Computed values

We ran harmonic transition-state theory on RPBE//rev-vdW-DF2 on the reaction Ni(acac)2* → Ni(acac)* + acac* on Al/Ni-terminated NiAl(110) precovered with 2.4 CH3 per nm² (1.64 nm² cell, acac: acetylacetonate) (remark: only an estimate, as no saddle converged; may be too fast, as any rise to the separated fragments isn't counted; the reactant is unbound in this method, so this means little) and found that its log₁₀ of the forward rate constant kf (s⁻¹) at 200 °C is 2.0, its log₁₀ of the forward rate constant kf (s⁻¹) at 300 °C is 3.9 and its log₁₀ of the forward rate constant kf (s⁻¹) at 400 °C is 5.2.
When bond cleavage in NH2NH* yielding NHNH* and H* on the Mo/N-terminated (001) facet of β-phase Mo2N is calculated with harmonic transition-state theory on RPBE//rev-vdW-DF2, the log₁₀ of the forward rate constant kf (s⁻¹) at 200 °C is 5.3, the log₁₀ of the forward rate constant kf (s⁻¹) at 300 °C is 6.6, the log₁₀ of the forward rate constant kf (s⁻¹) at 400 °C is 7.6 and the log₁₀(k_−1/s⁻¹), reverse step, per site with θ = 1 for each reacting adsorbate, T = 300 °C is -0.2.
When CH2NCH2(a) → CH2NCH(a) + H(a) on the Ir(111) facet is calculated with harmonic transition-state theory on optB88-vdW//rev-vdW-DF2 (remark: the same calculation in rev-vdW-DF2 missed its lab check on barriers), the log₁₀ of the forward rate constant kf (s⁻¹) at 200 °C is 8.5, the log₁₀ of the forward rate constant kf (s⁻¹) at 300 °C is 9.3, the log₁₀ of the forward rate constant kf (s⁻¹) at 400 °C is 9.9 and the log₁₀(k_−1/s⁻¹), reverse step, per site with θ = 1 for each reacting adsorbate, T = 300 °C is 6.2.
When the reaction AlF2I* → AlF2* + I* on Al-terminated γ-TiAl(110) is calculated with harmonic transition-state theory on RPBE//rev-vdW-DF2, the log₁₀ of the forward rate constant kf (s⁻¹) at 200 °C is 10.4, the log₁₀ of the forward rate constant kf (s⁻¹) at 300 °C is 10.8, the log₁₀ of the forward rate constant kf (s⁻¹) at 400 °C is 11.1, the log₁₀(k_−1/s⁻¹), reverse step, per site with θ = 1 for each reacting adsorbate, T = 300 °C is 11.9 and the base-10 logarithm of the reactive sticking coefficient at 300 °C is 0.0.
We ran harmonic transition-state theory on optB88-vdW//rev-vdW-DF2 on the reaction HCOOH* + Cl* → HCOO* + HCl* on the W(110) surface (remark: the same calculation in rev-vdW-DF2 missed its lab check on barriers; a lower path, on which other bonds change too, may exist) and found that its base-10 logarithm of the per-site forward rate constant in s⁻¹ at 200 °C and unit coverages is -0.6, its base-10 logarithm of the per-site forward rate constant in s⁻¹ at 300 °C and unit coverages is 1.9, its base-10 logarithm of the per-site forward rate constant in s⁻¹ at 400 °C and unit coverages is 3.7 and its log₁₀(k_−1/s⁻¹), reverse step, per site with θ = 1 for each reacting adsorbate, T = 300 °C is 10.4.
When the reaction PH* → H* + P* on Co(0001) is calculated with harmonic transition-state theory on rev-vdW-DF2 (remark: this method missed its lab check on barriers; the path may rise further; only an estimate, as no saddle converged), the log₁₀ of the forward rate constant kf (s⁻¹) at 200 °C is 11.4, the log₁₀ of the forward rate constant kf (s⁻¹) at 300 °C is 11.8, the log₁₀ of the forward rate constant kf (s⁻¹) at 400 °C is 12.0 and the log₁₀(k_−1/s⁻¹), reverse step, per site with θ = 1 for each reacting adsorbate, T = 300 °C is 6.9.
We ran harmonic transition-state theory on r²SCAN+rVV10//rev-vdW-DF2 on the reaction SiF2I2* → SiF2I* + I* on Si-terminated tetragonal MoSi2(112) (remark: the same calculation in rev-vdW-DF2 missed its lab check on barriers) and found that its log₁₀ of the forward rate constant kf (s⁻¹) at 200 °C is 9.4, its log₁₀ of the forward rate constant kf (s⁻¹) at 300 °C is 9.9, its log₁₀ of the forward rate constant kf (s⁻¹) at 400 °C is 10.3, its log₁₀(k_−1/s⁻¹), reverse step, per site with θ = 1 for each reacting adsorbate, T = 300 °C is -4.1 and its base-10 logarithm of the reactive sticking coefficient at 300 °C is -2.6.
When SiCl3OCH(CH3)2* → CH3CH(CH3)O* + SiCl3* on Si-terminated C54-TiSi2(111) is calculated with harmonic transition-state theory on rev-vdW-DF2 (remark: this method missed its lab check on barriers; only an estimate, as no saddle converged), the log₁₀ of the forward rate constant kf (s⁻¹) at 200 °C is -1.2, the log₁₀ of the forward rate constant kf (s⁻¹) at 300 °C is 1.0, the log₁₀ of the forward rate constant kf (s⁻¹) at 400 °C is 2.5, the log₁₀(k_−1/s⁻¹), reverse step, per site with θ = 1 for each reacting adsorbate, T = 300 °C is -3.0 and the base-10 logarithm of the reactive sticking coefficient at 300 °C is -11.7.
When CH2C(a) → CHC(a) + H(a) on the Ru(0001) facet is calculated with harmonic transition-state theory on optB88-vdW//rev-vdW-DF2 (remark: the same calculation in rev-vdW-DF2 missed its lab check on barriers), the log₁₀ of the forward rate constant kf (s⁻¹) at 200 °C is 4.8, the log₁₀ of the forward rate constant kf (s⁻¹) at 300 °C is 6.3, the log₁₀ of the forward rate constant kf (s⁻¹) at 400 °C is 7.4 and the log₁₀(k_−1/s⁻¹), reverse step, per site with θ = 1 for each reacting adsorbate, T = 300 °C is 5.4.
We ran harmonic transition-state theory on r²SCAN+rVV10//rev-vdW-DF2 on MoO2Cl(a) → MoOCl(a) + O(a) on the Mo(111) facet (remark: the same calculation in rev-vdW-DF2 missed its lab check on barriers) and found that its log₁₀ of the forward rate constant kf (s⁻¹) at 200 °C is 2.1, its log₁₀ of the forward rate constant kf (s⁻¹) at 300 °C is 4.1, its log₁₀ of the forward rate constant kf (s⁻¹) at 400 °C is 5.5 and its log₁₀(k_−1/s⁻¹), reverse step, per site with θ = 1 for each reacting adsorbate, T = 300 °C is 7.0.
We ran harmonic transition-state theory on RPBE//rev-vdW-DF2 on the reaction Rh(C2H4)2(Cp)* → Rh(cyclo[CCHCHCHCH])(C2H4)2* + H* on Rh(111) precovered with 1.9 (Cp) per nm² (1.57 nm² cell) (remark: may be too fast, as any rise to the separated fragments isn't counted; the reactant is unbound in this method, so this means little) and found that its log₁₀ of the forward rate constant kf (s⁻¹) at 200 °C is 9.9, its log₁₀ of the forward rate constant kf (s⁻¹) at 300 °C is 10.5 and its log₁₀ of the forward rate constant kf (s⁻¹) at 400 °C is 10.9.
We ran harmonic transition-state theory on optB88-vdW//rev-vdW-DF2 on splitting of CH3C(CH2)N* into CH3CN* + CH2* on the mixed nickel/silicon-terminated NiSi(111) surface (remark: the same calculation in rev-vdW-DF2 missed its lab check on barriers; the surface itself rearranges) and found that its log₁₀ of the forward rate constant kf (s⁻¹) at 200 °C is -3.3, its log₁₀ of the forward rate constant kf (s⁻¹) at 300 °C is -0.5, its log₁₀ of the forward rate constant kf (s⁻¹) at 400 °C is 1.5 and its log₁₀(k_−1/s⁻¹), reverse step, per site with θ = 1 for each reacting adsorbate, T = 300 °C is 0.2.
We ran harmonic transition-state theory on r²SCAN+rVV10//rev-vdW-DF2 on the reaction AlH2(Cp)* → AlH(Cp)* + H* on Al-terminated Al3Ta(110) (remark: the same calculation in rev-vdW-DF2 missed its lab check on barriers) and found that its log₁₀ of the forward rate constant kf (s⁻¹) at 200 °C is 5.2, its log₁₀ of the forward rate constant kf (s⁻¹) at 300 °C is 6.7, its log₁₀ of the forward rate constant kf (s⁻¹) at 400 °C is 7.8 and its base-10 logarithm of the reactive sticking coefficient at 300 °C is 0.0.
We ran harmonic transition-state theory on rev-vdW-DF2 on the dissociation of adsorbed CH3NC to adsorbed CH2NC and H on Sc/Si-terminated ScSi(010) (unit cell with c < a < b) (remark: this method missed its lab check on barriers) and found that its log₁₀ of the forward rate constant kf (s⁻¹) at 200 °C is 3.4, its log₁₀ of the forward rate constant kf (s⁻¹) at 300 °C is 5.0, its log₁₀ of the forward rate constant kf (s⁻¹) at 400 °C is 6.2 and its log₁₀(k_−1/s⁻¹), reverse step, per site with θ = 1 for each reacting adsorbate, T = 300 °C is 7.1.
When cyclo[CH(SiCl2)CHCHCHCH]* → cyclo[CH(SiCl)CHCHCHCH]* + Cl* on Si-terminated IrSi(011) (b < a < c) is calculated with harmonic transition-state theory on rev-vdW-DF2 (remark: this method missed its lab check on barriers), the log₁₀ of the forward rate constant kf (s⁻¹) at 200 °C is 8.7, the log₁₀ of the forward rate constant kf (s⁻¹) at 300 °C is 9.4, the log₁₀ of the forward rate constant kf (s⁻¹) at 400 °C is 9.9 and the log₁₀(k_−1/s⁻¹), reverse step, per site with θ = 1 for each reacting adsorbate, T = 300 °C is 8.8.
We ran harmonic transition-state theory on rev-vdW-DF2 on the reaction Al(Me-amd)(CH3)* → Al(Me-amd)* + CH3* on Al-terminated θ-CuAl2(001) precovered with 8.2 N per nm² (1.46 nm² cell, Me-amd: N,N'-dimethylacetamidinate) (remark: this method missed its lab check on clean surfaces' barriers; the surface itself rearranges; the saddle has no imaginary mode on a rigid slab; the search may have missed a lower arrangement of the layer; may include a further rebuilding of the surface) and found that its log₁₀ of the forward rate constant kf (s⁻¹) at 200 °C is -2.8, its log₁₀ of the forward rate constant kf (s⁻¹) at 300 °C is -0.2, its log₁₀ of the forward rate constant kf (s⁻¹) at 400 °C is 1.7 and its log₁₀(k_−1/s⁻¹), reverse step, per site with θ = 1 for each reacting adsorbate, T = 300 °C is 5.5.
We ran harmonic transition-state theory on rev-vdW-DF2 on the reaction 2 NH* → NH2* + N* on N/Ti-terminated TiN(100) (remark: this method missed its lab check on barriers) and found that its base-10 logarithm of the per-site forward rate constant in s⁻¹ at 200 °C and unit coverages is 1.9, its base-10 logarithm of the per-site forward rate constant in s⁻¹ at 300 °C and unit coverages is 3.6, its base-10 logarithm of the per-site forward rate constant in s⁻¹ at 400 °C and unit coverages is 4.9 and its log₁₀(k_−1/s⁻¹), reverse step, per site with θ = 1 for each reacting adsorbate, T = 300 °C is 6.6.
We ran harmonic transition-state theory on r²SCAN+rVV10//rev-vdW-DF2 on the elementary step HN(CH3)2* → N(CH3)2* + H* at the Al/Sc-terminated (111) surface of Al3Sc (remark: the same calculation in rev-vdW-DF2 missed its lab check on barriers) and found that its log₁₀ of the forward rate constant kf (s⁻¹) at 200 °C is 3.0, its log₁₀ of the forward rate constant kf (s⁻¹) at 300 °C is 4.9, its log₁₀ of the forward rate constant kf (s⁻¹) at 400 °C is 6.2, its log₁₀(k_−1/s⁻¹), reverse step, per site with θ = 1 for each reacting adsorbate, T = 300 °C is 3.3 and its base-10 logarithm of the reactive sticking coefficient at 300 °C is -1.7.
When Al(CH3)2Cl(ads) → Al(CH3)Cl(ads) + CH3(ads) on Cu(111) is calculated with harmonic transition-state theory on RPBE//rev-vdW-DF2, the log₁₀ of the forward rate constant kf (s⁻¹) at 200 °C is 7.4, the log₁₀ of the forward rate constant kf (s⁻¹) at 300 °C is 8.3, the log₁₀ of the forward rate constant kf (s⁻¹) at 400 °C is 9.0, the log₁₀(k_−1/s⁻¹), reverse step, per site with θ = 1 for each reacting adsorbate, T = 300 °C is 11.1 and the base-10 logarithm of the reactive sticking coefficient at 300 °C is -9.2.
We ran harmonic transition-state theory on rev-vdW-DF2 on the splitting of adsorbed Ta(NH3)F into adsorbed Ta(NH3) and one fluorine adatom on the nitrogen-terminated (10-11) plane of epsilon-phase TaN (remark: this method missed its lab check on barriers) and found that its log₁₀ of the forward rate constant kf (s⁻¹) at 200 °C is 1.8, its log₁₀ of the forward rate constant kf (s⁻¹) at 300 °C is 3.7, its log₁₀ of the forward rate constant kf (s⁻¹) at 400 °C is 5.0 and its log₁₀(k_−1/s⁻¹), reverse step, per site with θ = 1 for each reacting adsorbate, T = 300 °C is 5.3.
We ran harmonic transition-state theory on optB88-vdW//rev-vdW-DF2 on the surface reaction NbF5_ads + H_ads → NbF4_ads + HF_ads on Si-terminated NbSi2(10-12) (remark: the same calculation in rev-vdW-DF2 missed its lab check on barriers; the saddle is only one stage's, and another may be higher; the barrier may be too low, as DFT didn't follow the whole path; DFT didn't follow the whole path) and found that its base-10 logarithm of the per-site forward rate constant in s⁻¹ at 200 °C and unit coverages is -6.6, its base-10 logarithm of the per-site forward rate constant in s⁻¹ at 300 °C and unit coverages is -3.0, its base-10 logarithm of the per-site forward rate constant in s⁻¹ at 400 °C and unit coverages is -0.5 and its log₁₀(k_−1/s⁻¹), reverse step, per site with θ = 1 for each reacting adsorbate, T = 300 °C is 2.2.
When the reaction Al(CH3CH(CH2)CH3)(Cp)* → Al(CH3CH(CH2)CH3)* + (Cp)* on Al-terminated Al3Ti(110) is calculated with harmonic transition-state theory on optB88-vdW//rev-vdW-DF2 (remark: the same calculation in rev-vdW-DF2 missed its lab check on barriers; the saddle has no imaginary mode on a rigid slab), the log₁₀ of the forward rate constant kf (s⁻¹) at 200 °C is 10.2, the log₁₀ of the forward rate constant kf (s⁻¹) at 300 °C is 10.6, the log₁₀ of the forward rate constant kf (s⁻¹) at 400 °C is 10.9 and the log₁₀(k_−1/s⁻¹), reverse step, per site with θ = 1 for each reacting adsorbate, T = 300 °C is 9.2.
When the reaction Al(acac)(CH3)* → Al(acac)* + CH3* on Al/Ir-terminated IrAl(110) (acac: acetylacetonate) is calculated with harmonic transition-state theory on optB88-vdW//rev-vdW-DF2 (remark: the same calculation in rev-vdW-DF2 missed its lab check on barriers), the log₁₀ of the forward rate constant kf (s⁻¹) at 200 °C is 5.0, the log₁₀ of the forward rate constant kf (s⁻¹) at 300 °C is 6.8, the log₁₀ of the forward rate constant kf (s⁻¹) at 400 °C is 8.0 and the log₁₀(k_−1/s⁻¹), reverse step, per site with θ = 1 for each reacting adsorbate, T = 300 °C is 6.1.
When the reaction CH3CHCH2* → CH3CCH2* + H* on Al-terminated RuAl(100) is calculated with harmonic transition-state theory on RPBE//rev-vdW-DF2, the log₁₀ of the forward rate constant kf (s⁻¹) at 200 °C is 1.3, the log₁₀ of the forward rate constant kf (s⁻¹) at 300 °C is 3.3, the log₁₀ of the forward rate constant kf (s⁻¹) at 400 °C is 4.7, the log₁₀(k_−1/s⁻¹), reverse step, per site with θ = 1 for each reacting adsorbate, T = 300 °C is 4.8 and the base-10 logarithm of the reactive sticking coefficient at 300 °C is -12.0.